First-principles data

crystal  symmetry  case  functional  remark  result
cubic Sc2O3  Ia-3  F on O's site next to a vacancy of O, charge -1  r2SCAN  such values missed their lab check  initial-state shift in O 1s core-electron binding energy (ΔCEBE) from its perfect-crystal value, for a single atom 4.2 Å from the defect center -0.24 eV; initial-state shift in O 1s core-electron binding energy (ΔCEBE) from its perfect-crystal value, for a single atom 4.3 Å from the defect center -0.25 eV; initial-state shift in O 1s core-electron binding energy (ΔCEBE) from its perfect-crystal value, for a single atom 5.2 Å from the defect center -0.35 eV
hafnon (hafnium(IV) silicate)  -  Ti-vacancy pair (Ti_Hf–V_O), in the q = +2 charge state  r2SCAN  such values missed their lab check  initial-state shift in O 1s core-electron binding energy (ΔCEBE) from its perfect-crystal value, for a single atom 3.3 Å from the defect center 0.54 eV; initial-state O 1s ΔBE referenced to the defect-free host (1 atom, distance to defect center 3.4 Å, algebraic minimum over 2 nonequivalent sites at that distance) 0.38 eV; initial-state ΔE_B(O 1s) w.r.t. perfect crystal (one atom at r = 3.4 Å from defect center, higher-valued of 2 site types at this r) 0.55 eV; initial-state shift in O 1s core-electron binding energy (ΔCEBE) from its perfect-crystal value, for a single atom 3.5 Å from the defect center 0.39 eV; initial-state shift in Si 2p core-electron binding energy (ΔCEBE) from its perfect-crystal value, for a single atom 3.6 Å from the defect center 0.95 eV; initial-state shift in O 1s core-electron binding energy (ΔCEBE) from its perfect-crystal value, for a single atom 3.6 Å from the defect center 1.05 eV
m-hafnium(IV) oxide  -  Ti-N pair (Ti_Hf–Nᵢ), in the q = +3 charge state  r2SCAN  such values missed their lab check  initial-state shift in O 1s core-electron binding energy (ΔCEBE) from its perfect-crystal value, for a single atom 1.8 Å from the defect center 1.19 eV; initial-state shift in O 1s core-electron binding energy (ΔCEBE) from its perfect-crystal value, for a single atom 2.0 Å from the defect center 0.81 eV; initial-state O 1s core-level binding energy shift relative to pristine bulk for an atom 2.1 Å from the defect center (3rd highest value among 3 inequivalent site types at that distance) 0.85 eV; initial-state ΔE_B(O 1s) w.r.t. perfect crystal (one atom at r = 2.1 Å from defect center, 2nd highest value of 3 site types at this r) 2.40 eV; initial-state O 1s ΔBE referenced to the defect-free host (1 atom, distance to defect center 2.1 Å, algebraic maximum over 3 nonequivalent sites at that distance) 2.85 eV; initial-state shift in O 1s core-electron binding energy (ΔCEBE) from its perfect-crystal value, for a single atom 2.3 Å from the defect center 2.56 eV
zircon (ZrSiO₄)  -  F-vacancy pair (F_O–V_Si), in the q = -3 charge state  r2SCAN  such values missed their lab check  initial-state shift in O 1s core-electron binding energy (ΔCEBE) from its perfect-crystal value, for a single atom 2.0 Å from the defect center -2.18 eV; initial-state O 1s core-level shift (CLS) in binding energy vs. pristine bulk, mean over 2 atoms 2.3 Å from the defect centre -2.40 eV; initial-state O 1s core-level shift (CLS) in binding energy vs. pristine bulk, mean over 2 atoms 3.0 Å from the defect centre -0.78 eV; initial-state O 1s core-level shift (CLS) in binding energy vs. pristine bulk, mean over 2 atoms 3.1 Å from the defect centre -0.67 eV; initial-state shift in O 1s core-electron binding energy (ΔCEBE) from its perfect-crystal value, for a single atom 3.2 Å from the defect center -0.93 eV; initial-state shift in Si 2p core-electron binding energy (ΔCEBE) from its perfect-crystal value, for a single atom 3.4 Å from the defect center -0.70 eV
monoclinic gallium sesquioxide  -  Cl-Mg pair (Cl_O–Mg_Ga), defect charge 0, 6-fold Ga site (Ga–O 1.94–2.07 Å) and 3-fold O site (O–Ga 1.84–1.94 Å)  r2SCAN  such values missed their lab check  initial-state shift in O 1s core-electron binding energy (ΔCEBE) from its perfect-crystal value, for a single atom 2.2 Å from the defect center -0.44 eV; initial-state shift in O 1s core-electron binding energy (ΔCEBE) from its perfect-crystal value, for a single atom 2.3 Å from the defect center -0.14 eV; initial-state O 1s ΔBE referenced to the defect-free host (1 atom, distance to defect center 2.4 Å, algebraic minimum over 2 nonequivalent sites at that distance) -0.68 eV; initial-state ΔE_B(O 1s) w.r.t. perfect crystal (one atom at r = 2.4 Å from defect center, higher-valued of 2 site types at this r) -0.59 eV; initial-state shift in O 1s core-electron binding energy (ΔCEBE) from its perfect-crystal value, for a single atom 3.1 Å from the defect center 0.26 eV; initial-state O 1s core-level binding energy shift relative to pristine bulk for an atom 3.2 Å from the defect center (3rd highest value among 3 inequivalent site types at that distance) -0.46 eV
ordered Hf₀.₅Zr₀.₅O₂  Pc  F-Sc pair (F_O–Sc_Hf), ferroelectric orthorhombic phase with alternating (001) planes of Hf and Zr, q = 0, at the O site neighboring 2 Hf at 2.04–2.13 Å and 1 Zr at 2.17 Å  r2SCAN  such values missed their lab check  initial-state O 1s core-level shift (CLS) in binding energy vs. pristine bulk, mean over 2 atoms 3.1 Å from the defect centre 0.03 eV; initial-state shift in O 1s core-electron binding energy (ΔCEBE) from its perfect-crystal value, for a single atom 3.2 Å from the defect center -0.05 eV; initial-state shift in O 1s core-electron binding energy (ΔCEBE) from its perfect-crystal value, for a single atom 3.4 Å from the defect center 0.07 eV; initial-state O 1s ΔBE referenced to the defect-free host (1 atom, distance to defect center 3.5 Å, algebraic minimum over 2 nonequivalent sites at that distance) 0.02 eV; initial-state ΔE_B(O 1s) w.r.t. perfect crystal (one atom at r = 3.5 Å from defect center, higher-valued of 2 site types at this r) 0.11 eV; initial-state O 1s core-level shift (CLS) in binding energy vs. pristine bulk, mean over 2 atoms 4.9 Å from the defect centre 0.16 eV
monoclinic zirconium(IV) oxide  P2₁/c  Sr-vacancy pair (Sr_Zr–V_O), charge state 0, at the O site coordinated by 3 Zr at 2.05–2.16 Å  r2SCAN  such values missed their lab check  initial-state ΔE_B(O 1s) w.r.t. perfect crystal (one atom at r = 3.0 Å from defect center, 2nd highest value of 3 site types at this r) 0.27 eV; initial-state O 1s ΔBE referenced to the defect-free host (1 atom, distance to defect center 3.0 Å, algebraic maximum over 3 nonequivalent sites at that distance) 0.55 eV; mean O 1s BE shift vs. defect-free bulk in the initial-state approximation (2 atoms 3.3 Å from the defect centre, lower-valued of 2 groups at this distance) -0.47 eV; initial-state ΔE_B(O 1s) w.r.t. perfect crystal (one atom at r = 3.3 Å from defect center, higher-valued of 2 site types at this r) 0.07 eV; initial-state shift in O 1s core-electron binding energy (ΔCEBE) from its perfect-crystal value, for a single atom 4.0 Å from the defect center 0.08 eV; initial-state shift in O 1s core-electron binding energy (ΔCEBE) from its perfect-crystal value, for a single atom 5.0 Å from the defect center 0.52 eV